Calculated properties

crystal; space group; case; method; remark; result
Na2HfMoO6; R3; +1.5% uniaxial strain along [1-100]; DFT-PBEsol; doubtful; hole mass (harmonic mean over directions) 1.969 m_e
paraelectric LiNbO3; R-3c; -; WC; -; hole mass (harmonic mean over directions) 1.841 m_e
Li2TaNbO6; C2; -4.5% biaxial strain in the (001) plane, other dimensions held; DFT-PBE; doubtful; hole mass (harmonic mean over directions) 1.492 m_e
Pb8SeTe7; C2/m; -; DFT (LDA); doubtful; hole mass (harmonic mean over directions) 0.075 m_e
orthorhombic ordered Sn0.75Ge0.25O2; Cmmm; -; r2SCAN+rVV10; -; hole mass (harmonic mean over directions) 1.467 m_e
rhombohedral BiFeO3; R3c; -; SCAN; doubtful; hole mass (harmonic mean over directions) 1.552 m_e
ScInN2; Pmn21; +2.4% uniaxial strain along [001], other dimensions held; DFT (LDA); -; "hole mass (harmonic mean over directions) 1.030 m_e; energy relative to the unstrained cell 4.789 meV/atom; uniaxial stress, positive in tension 4.379 GPa"
triclinic ordered AgMg0.5Hg0.5AsS3; P1; +0.75% uniaxial strain along [100]; DFT-r2SCAN; doubtful; hole mass (harmonic mean over directions) 1.155 m_e
GeSb2STe3; -; free-standing 2D crystal, -1.5% uniaxial strain in its plane, at right angles to a shortest lattice vector; DFT-PBEsol; doubtful: the k-points may have missed a band edge, or a crossing of bands; hole mass (harmonic mean over directions) 0.159 m_e
rhombohedral LaBi2FeO6; R3; -; DFT-PBEsol; doubtful; hole mass (harmonic mean over directions) 2.034 m_e
tetragonal BaFCl; P4/nmm; -1.5% biaxial strain in the (100) plane, other dimensions held; AM05; -; "hole mass (harmonic mean over directions) 1.429 m_e; energy relative to the unstrained cell 3.454 meV/atom; mean in-plane stress, positive in tension -1.643 GPa"
tetragonal BaFBr; P4/nmm; on the lattice of BaFCl; DFT-PBEsol; -; hole mass (harmonic mean over directions) 0.973 m_e